Simulation summary

Formula; Symmetry; System; Method; Remark; Result
bond-breaking step MoO2F2* → MoOF2* + oxygen adatom on molybdenum (110) with a preadsorbed C2H5 density of 3.6 nm⁻²; -; supercell area of 1.12 nm²; harmonic transition-state theory on optB88-vdW//rev-vdW-DF2; "the same calculation in rev-vdW-DF2 missed its lab check on clean surfaces' barriers; the layer rearranges into a higher form than its reference, and a lower one may exist; may be too fast, as any rise to the separated fragments isn't counted"; "log10 of the forward rate constant in s⁻¹ (200 °C) 9.9; log10 of the forward rate constant in s⁻¹ (300 °C) 10.4; log10 of the forward rate constant in s⁻¹ (400 °C) 10.8; log10 of the reaction probability per collision from the gas (300 °C, if the layer doesn't block it) 0.0"
diamond-cubic Ge; Fd-3m; Er on Ge's site, charge +1, Er relaxed off the site, no free-carrier scattering, 1e20 defects/cm³; r²SCAN + T-matrix and Boltzmann transport; "this method missed its lab check on dopants that give free carriers; rough, as its electronic state depends on the k-points; sensitive to a small gap between the defect's levels; its structure depends on the supercell's size"; "lattice thermal conductivity at 300 K (free paths limited by boundaries to 20 nm) 5.60 W/(m K); lattice thermal conductivity at 300 K (free paths limited by boundaries to 100 nm) 9.23 W/(m K); lattice thermal conductivity at 300 K (free paths limited by boundaries to 1000 nm) 13.0 W/(m K)"
HfZrO4 (HZO); Pc; (Al(Zr) + N(O)) complex, polar orthorhombic phase, Hf and Zr in alternate (001) planes, charge +1, spin 1/2, on the O site with 1 Hf and 2 Zr at a mean 2.11 Å, about C1 symmetry, nucleus: Zr with 7 O at 2.09 to 2.31 Å, 3.13 Å from the atom with the most spin; r²SCAN on HSE06 geometries; "the isotropic part is numerically unsure by about 3 MHz; the isotropic part lacks core polarization; in a test radical the isotropic part was over 25% off the all-electron value"; isotropic ⁹¹Zr hyperfine coupling a -15.5 MHz
β-Si3N4(0001) with 6.0 NH2/nm² and 6.0 NH/nm²; -; "band of the antisymmetric N-H stretch of weakly hydrogen-bonded NH2 bonded to Hf and Si (the lower in wavenumber of 2 such; one mode per cell) at the reacting site after the step N-H* + N-Hf(NH2)3* → (N)2Hf(NH2)2* + NH3 (earlier: HfCl4 binds at N-H and loses Cl as HCl, then NH3 replaces the grafted group's Cl with NH2, releasing HCl (three times)), 1.5 nm² surface cell"; PBEsol; "not checked against measurements; the product may have lower forms"; infrared intensity (per cell, field normal to the surface) 7.6 km/mol
monolayer of MoS2, then modified (S replaced by Cl: 8.6 per nm²); -; recoil ejection of MoCl from the surface, kick along the outward normal to the group MoCl as a whole with ligands that it shared with its neighbours, which has 3 Mo-S, 2 Mo-Cl and 2 Cl-Mo bonds to the surface and whose Mo lies 1.97 Å below the highest atom, 1.40 nm² cell at 0 K, one trajectory after a recoil of 12.84 eV, the departing fragment being the kicked atoms with any ligands that hung on them, less any that have broken away; r²SCAN molecular dynamics; -; "force pulling the departing fragment back (at 147.56 fs) 1.08 eV/Å; force pulling the departing fragment back (at 177.28 fs) 1.37 eV/Å; force pulling the departing fragment back (at 219.75 fs) 1.10 eV/Å; force pulling the departing fragment back (at 270.71 fs) 0.31 eV/Å; force pulling the departing fragment back (at 314.7 fs) 0.83 eV/Å; force pulling the departing fragment back (at 369.91 fs) 0.30 eV/Å"
clean TiN(100); -; one impact of a neutral 25 eV Xe atom, incident along the normal, aimed at a point 0.1 Å from the highest Ti atom, on a line that passes 0.10 Å from Ti 0.2 Å below the top and 0.10 Å from N 2.2 Å below the top, slab at 0 K, at the moment of the greatest force on the projectile; r²SCAN molecular dynamics; one trajectory, not a mean; "force on the projectile 31.1 eV/Å; distance from the projectile to the nearest Ti atom 1.93 Å; depth of the projectile (below the host's highest atom, negative above it) -1.54 Å; kinetic energy of the projectile 10.88 eV"
Hf (hafnium); P63/mmc; under uniaxial tension along [2-1-10], all other stress components relaxed; r2SCAN; -; "true tensile stress (at 1% tensile strain) 1.53 GPa; true tensile stress (at 2.5% tensile strain) 3.55 GPa; true tensile stress (at 5% tensile strain) 6.10 GPa; true tensile stress (at 6.2% tensile strain) 6.77 GPa; true tensile stress (at 6.9% tensile strain) 6.87 GPa; true tensile stress (at 7.5% tensile strain) 6.81 GPa"
otherwise clean (10-10)-oriented InN surface; -; reaction Cl* + H* → HCl(g) (recombinative desorption) at two top atoms that face each other across a trough (In-Cl and N-H), 1.61 nm² supercell; r²SCAN+rVV10; -; zero-point correction to the reaction energy (to the separated products) -0.16 eV
surface reaction AlH(CH3)I* → Al(CH3)I* + H* over η2-CuAl(001) (Al/Cu termination, b < c < a setting); -; -; harmonic transition-state theory on r²SCAN+rVV10//rev-vdW-DF2; "the same calculation in rev-vdW-DF2 missed its lab check on barriers; no saddle was found on the path"; "log10 of the forward rate constant in s⁻¹ (200 °C) 6.4; log10 of the forward rate constant in s⁻¹ (300 °C) 7.8; log10 of the forward rate constant in s⁻¹ (400 °C) 8.8; log10 of the backward rate constant in s⁻¹ (300 °C, per site at unit coverages) 11.3; log10 of the reaction probability per collision from the gas (300 °C) 0.0"
CH3CH(CH2)CH3 transfer from Al(CH3CH(CH2)CH3)3Cl* to the Al/Ru-terminated RuAl(110) surface to give Al(CH3CH(CH2)CH3)2Cl* and CH3CH(CH2)CH3*; -; -; harmonic transition-state theory on rev-vdW-DF2; "this method missed its lab check on barriers; a lower path, on which other bonds change too, may exist"; "log10 of the forward rate constant in s⁻¹ (200 °C) 6.6; log10 of the forward rate constant in s⁻¹ (300 °C) 7.8; log10 of the forward rate constant in s⁻¹ (400 °C) 8.7; log10 of the backward rate constant in s⁻¹ (300 °C, per site at unit coverages) -4.5"
amorphous InGaZnO4 of low density (4.75 g/cm³); -; "O vacancy holding one H (charge 0; as H on metal; the missing O was bonded to 2 In and 1 Ga; nearest metals Ga at 1.8 Å, In at 2.3 Å, Zn at 2.9 Å, In at 3.0 Å and Ga at 3.1 Å)"; HSE06 on r²SCAN geometries; "not checked against measurements; a learned potential made the glass; this form is never the stable one in HSE06"; "standard deviation of the whole ESR pattern from In, Ga and H hyperfine splittings 776.2 mT; standard deviation of the whole ESR pattern from In, Ga and H hyperfine splittings (without the nucleus that adds most) 21.6 mT; participation ratio of the spin (as a share of a cell of about 170 atoms) 0.017"
MgO (magnesium oxide); -; (B(Mg) + Ti(Mg)) complex, charge -1, spin 1, about Cs symmetry, nucleus: B with 1 O at 1.35 Å, 1 Ti at 2.17 Å and 2 Mg at 2.51 Å, part of the defect, 2.17 Å from the atom with the most spin; HSE06; -; "net spin on the atom (in its Voronoi cell) 0.380 electrons; net s spin on the atom (in its PAW sphere) 0.044 electrons; net p spin on the atom (in its PAW sphere) 0.158 electrons"
Si3Ge in the P-4m2 structure with 6.25% substitution of Ge by Tl (7.5×10²⁰ cm⁻³); -; chemically ordered alloy, periodic neutral impurities, r2SCAN lattice of the undoped host, spin-orbit coupling neglected; r2SCAN; not checked against measurements; number of free holes per dopant 1
decomposition of surface-bound CFO to surface-bound CO and fluorine adatom on Ir(100); -; -; optB88-vdW//rev-vdW-DF2; the same calculation in rev-vdW-DF2 missed its lab check; activation barrier from the adsorbed reactant 0.38 eV
α-cristobalite SiO2(101) with 4.9 single silanols per nm²; -; "band of the O-H stretch of weakly hydrogen-bonded OH bonded to Si (the lower in wavenumber of 2 such; one mode per cell) at the reacting site before the step O-SiMe3* + ZrCl4 → O-ZrCl3* + SiMe3Cl (earlier: SiMe3(NMe2) binds at O-H and loses NMe2 as HNMe2), 1.6 nm² cell"; r²SCAN+rVV10; such values missed their lab check in r2SCAN+rVV10; "harmonic wavenumber 3696 cm-1; harmonic wavenumber with D in place of H 2692 cm-1"
amorphous indium zinc oxide with an atomic In:Zn ratio of 1:5; -; Zn atom (bonded to 3 O at 1.84 to 1.97 Å), no defects, quench #6; r²SCAN with semicore states; "such values missed their lab check; a learned potential made the glass"; quadrupole coupling C_Q of ⁶⁷Zn 53.5 MHz
CH3CH2NCH2 on the Al-terminated (10-11) surface of Ni2Al3; -; -; r²SCAN+rVV10//rev-vdW-DF2; the same calculation in rev-vdW-DF2 missed its lab check; "adsorption energy (negative if bound) -2.72 eV; formation energy (against CH4(g), NH3(g) and H2(g)) 1.41 eV"
an adlayer of CH3O on Co/Si-terminated CoSi2(110); -; 1.21 nm² cell; rev-vdW-DF2; "not checked against measurements; the surface itself rearranges; at best metastable in rev-vdW-DF2; lies above a mixture of thinner and denser layers in rev-vdW-DF2"; mean formation energy per adsorbate (11.5 per nm², against CH4(g), H2O(g) and H2(g)) 0.78 eV
octafluorocyclobutane adsorbed on hydroxylated bixbyite Y2O3(111), with 3.1 bridging OH per nm²; -; molecular adsorbate, areal density 0.52 nm⁻²; r²SCAN+rVV10; -; "shortest bond from adsorbate F to surface Y 2.84 Å; largest change in C-F bond length on adsorption 0.013 Å"
monoclinic gallium oxide; -; (H(i) + O(i)) complex, M_tot = 0 μ_B at q = +1, M_tot = 1 μ_B at q = 0; DD-r²SCAN; one charge is never the lowest (negative U); "mass-weighted displacement ΔQ between the charge states (+1/0) 5.18 amu^½ Å; largest displacement of an atom between the charge states (+1/0) 0.69 Å"
amorphous gallium zinc oxide with an atomic Ga:Zn ratio of 1:1; -; "Ga atom (bonded to 4 O; 3.46 Å from the defect) at an O vacancy holding two H (charge +2; as one H on metal and a hydroxyl; the missing O was bonded to 2 Ga and 1 Zn; nearest metals Ga at 1.5 Å, Zn at 2.4 Å, Ga at 2.5 Å, Zn at 3.1 Å and Zn at 3.3 Å)"; LAK on r²SCAN geometries; "such values missed their lab check; a learned potential made the glass"; quadrupole coupling C_Q of ⁷¹Ga -13.1 MHz
combined attack of HF and H3O⁺ on a TiF3-OTi(OH)3 cluster representing TiO2 with Ti–O bond rupture in aqueous medium; -; route starting with metal binding of the new group, in 1 M pre-associated etchant with 3 extra explicit solvent waters; ωB97M-V/SMD//B3LYP-D4; "this method missed its lab check; the metal has fewer neighbors than in many solids, so may react far more easily than its film; the metal may hold too few waters; ωB97M-V's barriers on metals are below measured ones; forms with a further bridge, which can be much lower, were left out"; "Gibbs energy barrier at 25 °C (largest rise from the reactants or any minimum reached first) 49.9 kJ/mol; log10 of the Eyring rate per bond in s⁻¹ (25 °C, 1 mol/L of preassociated etchant) 4.1"
amorphous InGaZnO_x (In/Ga/Zn molar ratio 1/3/2); -; "O atom (bonded to 1 In and 2 Zn; 3.06 Å from the defect) at an O vacancy holding one H (charge +1; as H on metal; the missing O was bonded to 2 In, 1 Ga and 1 Zn; nearest metals In at 2.0 Å, Zn at 2.1 Å, In at 2.4 Å, Ga at 3.0 Å and Ga at 3.3 Å)"; LAK on r²SCAN geometries; "such values missed their lab check; a learned potential made the glass"; quadrupole coupling C_Q of ¹⁷O 5.47 MHz
activated complex through which RhCl(CO)2 and SiF4 exchange ligands in the gas phase to form RhF(CO)2 and SiClF3; -; S = 0 pathway, step 1 of 2; ωB97X-D3(BJ); -; "magnitude of the imaginary frequency 60 cm-1; total Hirshfeld charge on the first reactant's atoms 0.24 e"